First-principles data

Formula & Symmetry & Theory & Refractive index & Birefringence \\
\hline
LiCdVO4 & Cmcm, #63 & r2SCAN, of the electrons alone, at long wavelengths & 1.954 & 0.072 \\